Calculated properties

| Crystal | Space group | Case | expt. | Theory | Remark | Result |
|---|---|---|---|---|---|---|
| rhombohedral Pb₂CGe(11-20) slab | R3m | 4.0 Å film | - | PBEsol | - | IP 4.5 eV |
| wurtzite AlN | P63mc | (11-20) surface, 7.8 Å film | - | PET-OMAD-S (machine-learned potential) | - | specific surface energy 2.4 J/m^2 |
| C40 CrSi2 | P6222 | - | band gap 0.3 eV (approximate value) | HSE06 | - | calculated band gap 1.2 eV |
| monoclinic PtNi₃ intermetallic | C2/m | (100) slab, 8.5 Å film | - | PBE | - | electronic density of states near the Fermi level (within about 0.2 eV) 1.656 states/eV per atom; spin polarization around the Fermi energy -76.20 %; highest spin moment of any atom 0.806 Bohr magnetons |
| orthorhombic Ni₂InSb (nickel indium antimonide) | Pmn2₁ | - | - | PET-OMat-S (machine-learned potential) | doubtful: it relaxed to a cell whose proportions differ from the given one's by over 8% | volume 17 A^3/atom |
| monoclinic HfTa₂Nb₂C₅ (hafnium tantalum niobium carbide) | Cm | - | - | r2SCAN | - | electronic density of states near the Fermi level (within about 0.2 eV) 0.298 states/eV per atom |
| orthorhombic CaPdAuSi₂ (calcium palladium gold silicide) | F222 | - | - | PBE | - | electronic density of states near the Fermi level (within about 0.4 eV) 0.416 states/eV per atom |
| Mn3Ir | P63/mmc | (0001) surface, 6.0 Å film | - | WC | doubtful: it includes the strain energy of another functional's geometry | specific surface energy 3.2 J/m^2 |
| rhombohedral PdFe intermetallic | R-3m | (11-20) slab, 9.5 Å film | - | EAM (force field) | - | specific surface energy 1.8 J/m^2 |
| Be2Cd2HgTe5 | R3m | (11-20) surface, 4.3 Å film | - | LDA | - | IP 5.6 eV |
| tetrataenite (FeNi) | - | neutral C in an interstitial position (Cᵢ), under -4.5% of biaxial strain in the (001) plane, 32-atom cell, Fe-rich | - | SevenNet-l3i5 (machine-learned potential) | - | ΔE_f 1.0 eV |
| tetragonal ditungsten boride | I4/mcm | - | a = 5.56 Å (tI12) | r2SCAN | - | unit-cell parameter a 5.561 angstrom; lattice constant c 4.759 angstrom |
| Be3Ni | I4/mmm | - | - | PBEsol | - | calculated band gap 0.0 eV |
| tetragonal Hf₅CN₄ | I4/m | - | - | LAK | - | electronic density of states near the Fermi level (within about 0.4 eV) 0.263 states/eV per atom |
| orthorhombic Pb₄SSe₂Te | Pmm2 | neutral vacancy on the Se sublattice (V_Se) (site 2 of 2), 32-atom cell, from the pure elements | - | PBEsol | - | ΔE_f 2.1 eV |
| rhombohedral In₂SeS | R3m | two-dimensional structure, 1 layer | - | PBE | doubtful | EA 4.6 eV |
| MoCoNiSi6 | I4mm | (100) surface, 7.3 Å film | - | PBE | - | mean nearest-neighbor separation 2.344 angstrom; slab thickness between the outermost nuclei 5.872 angstrom; smallest interatomic separation 2.287 angstrom |
| monoclinic SnHfS₂Se₂ | P2/m | two-dimensional structure, 1 layer | - | PBE | - | calculated band gap 0.0 eV |
| epsilon-Cu3Sn | Pmmn | (100) surface, 6.3 Å film | - | LDA | - | mean nearest-neighbor separation 2.567 angstrom; slab thickness between the outermost nuclei 4.683 angstrom; smallest interatomic separation 2.489 angstrom |
| trigonal GaAlP₂ (gallium aluminum phosphide) | P3m1 | (11-20) slab, 9.6 Å film | - | SevenNet-0+D3(BJ) (machine-learned potential) | - | specific surface energy 1.0 J/m^2 |
| trigonal ZrSSe | P3m1 | two-dimensional structure, 1 layer | - | HSE06 | - | calculated direct band gap 2.044 eV |
| rhombohedral Sb | R-3m | (11-20) surface, 8.8 Å film | - | PBE | - | specific surface energy 0.3 J/m^2 |
| trigonal MnFe₂Ni₉ intermetallic | P-3m1 | (0001) slab, 6.1 Å film | - | PBEsol | - | specific surface energy 2.5 J/m^2 |
| hexagonal HfGa intermetallic | P-6m2 | (11-20) slab, 7.8 Å film | - | PBE | - | E_vac − E_F 3.2 eV |